| crystal | case | method | remark | result |
|---|---|---|---|---|
| bare Cu(111) | reaction [C4H7O2]* + Ru(EtCp)2 → EtCp* + [C4H7O2]Ru(EtCp)* (Ru(EtCp)2 = bis(ethylcyclopentadienyl)ruthenium) at a full inhibitor layer of butanoic acid (bound by nPrCOOH → C4H7O2* + ½ H2; 6.1 per nm²), 1.48 nm² cell, gas at 10 Pa | transition-state theory on r²SCAN+rVV10 | not checked against measurements; a surface atom is drawn up, over an unknown barrier; from a constrained structure, not a true saddle; the final products' energy is unknown; with estimated vibrations | log10 of the net rate per site in s⁻¹, ignoring competing reactions (150 °C) -83.6; log10 of the net rate per site in s⁻¹, ignoring competing reactions (250 °C) -67.7; log10 of the net rate per site in s⁻¹, ignoring competing reactions (350 °C) -56.9 |
| amorphous SiO2 with 4.1 OH per nm² | reaction O-H* + Ru(EtCp)2 → O-Ru(EtCp)* + EtCpH (Ru(EtCp)2 = bis(ethylcyclopentadienyl)ruthenium) at a full inhibitor layer of benzoic acid (bound by PhCOOH + OH* → C7H5O2* + H2O; 3.4 per nm²), 1.45 nm² cell, gas at 10 Pa | transition-state theory on r²SCAN+rVV10 | not checked against measurements; from a constrained structure, not a true saddle; one patch of a glass that a learned potential made; the final products' energy is unknown; the slab has a lower form; with estimated vibrations | log10 of the net rate per site in s⁻¹, ignoring competing reactions (150 °C) -78.1; log10 of the net rate per site in s⁻¹, ignoring competing reactions (250 °C) -63.8; log10 of the net rate per site in s⁻¹, ignoring competing reactions (350 °C) -54.1 |
| Si0.5Ge0.5(100) whose mixed Si-Ge dimers bear OH on Si and H on Ge, on alternating sides of the row | reaction Ru(tmm)(CO)3 → Ru(tmm)(CO)2* + CO (Ru(tmm)(CO)3 = tricarbonyl(trimethylenemethane)ruthenium), 1.22 nm² supercell, gas pressure 10 Pa | transition-state theory on r²SCAN+rVV10 | this method missed its lab check on sticking probabilities; one random arrangement of the alloy; with estimated vibrations | log10 of the net rate per site in s⁻¹, ignoring competing reactions (150 °C) -14.7; log10 of the net rate per site in s⁻¹, ignoring competing reactions (250 °C) -12.2; log10 of the net rate per site in s⁻¹, ignoring competing reactions (350 °C) -10.5; log10 of the net rate per site in s⁻¹, ignoring competing reactions (450 °C) -9.2 |
| clean (110) facet of W | reaction [C4H9S]* + Mo(C6H6)2 → [C4H9S]Mo(C6H6)* + C6H6 at a full inhibitor layer of butanethiol (bound by BuSH → C4H9S* + ½ H2; 6.1 per nm²), 1.48 nm² supercell, gas pressure 10 Pa | transition-state theory on rev-vdW-DF2//r²SCAN+rVV10 | not checked against measurements; a structure isn't fully relaxed; from a constrained structure, not a true saddle; the final products' energy is unknown; with estimated vibrations | log10 of the net rate per site in s⁻¹, ignoring competing reactions (150 °C) -105.7; log10 of the net rate per site in s⁻¹, ignoring competing reactions (250 °C) -85.7; log10 of the net rate per site in s⁻¹, ignoring competing reactions (350 °C) -72.0 |
| amorphous WO3 with 4.1 OH per nm² (a model of tungsten's native oxide), carrying the product of O-H* + Ru(EtCp)(dmpd) → O-Ru(EtCp)* + Hdmpd | reaction Ru(EtCp)* + H2 → RuH* + EtCpH, 1.46 nm² cell, gas at 10 Pa | transition-state theory on r²SCAN+rVV10 | not checked against measurements; a lower path may exist; a structure isn't fully relaxed; one patch of a glass that a learned potential made; the precursor's own reaction is doubtful; the product can fall back, so it assumes a further step that takes 1 s; with estimated vibrations | log10 of the net rate per site in s⁻¹, ignoring competing reactions (150 °C) -12.0; log10 of the net rate per site in s⁻¹, ignoring competing reactions (250 °C) -11.9; log10 of the net rate per site in s⁻¹, ignoring competing reactions (350 °C) -11.8; log10 of the net rate per site in s⁻¹, ignoring competing reactions (450 °C) -11.8 |
| pristine (100) surface of TiN | reaction MoCl5 → MoCl4* + Cl* at a full inhibitor layer of benzenethiol (bound by PhSH → C6H5S* + ½ H2; 2.8 per nm²), 1.78 nm² supercell, gas pressure 10 Pa | transition-state theory on r²SCAN+rVV10 | not checked against measurements; a lower path may exist; from a constrained structure, not a true saddle; the inhibitors move aside, over an unknown barrier; the rate leaves out the wait in a deeper state, so may be far too fast; the top may be a constrained point on the way into the layer; with estimated vibrations | log10 of the net rate per site in s⁻¹, ignoring competing reactions (250 °C) -8.7; log10 of the net rate per site in s⁻¹, ignoring competing reactions (400 °C) -3.6; log10 of the net rate per site in s⁻¹, ignoring competing reactions (550 °C) -0.2 |
| bare Ru(0001) | reaction [C3H4F3S]* + HfCl4 → Cl* + [C3H4F3S]HfCl3 at a full inhibitor layer of CF3C2H4SH (bound by CF3C2H4SH → C3H4SF3* + ½ H2; 5.7 per nm²), 1.57 nm² cell, gas at 10 Pa | transition-state theory on r²SCAN+rVV10 | not checked against measurements; an inhibitor lifts off the surface, over an unknown barrier; from a constrained structure, not a true saddle; includes a rearrangement of the surface; the top may be a constrained point on the way into the layer; with estimated vibrations | log10 of the net rate per site in s⁻¹, ignoring competing reactions (150 °C) -24.1; log10 of the net rate per site in s⁻¹, ignoring competing reactions (250 °C) -19.6; log10 of the net rate per site in s⁻¹, ignoring competing reactions (350 °C) -16.4 |
| non-crystalline Si3N4 with 4.3 surface NH2 and 4.3 surface NH per square nanometer | reaction N-H* + HfCl4 → N-HfCl3* + HCl at a full inhibitor layer of octylphosphonic acid (bound by OctPO3H2 + NH2* → PC8H18O3* + NH3; 4.3 per nm²), 1.16 nm² supercell, gas pressure 10 Pa | transition-state theory on optB88-vdW//r²SCAN+rVV10 | not checked against measurements; from a constrained structure, not a true saddle; its edge-sharing tetrahedra may be unusually reactive; one patch of a glass that a learned potential made; the final products' energy is unknown; the slab has a lower form; with estimated vibrations | log10 of the net rate per site in s⁻¹, ignoring competing reactions (150 °C) -42.3; log10 of the net rate per site in s⁻¹, ignoring competing reactions (250 °C) -34.6; log10 of the net rate per site in s⁻¹, ignoring competing reactions (350 °C) -29.3 |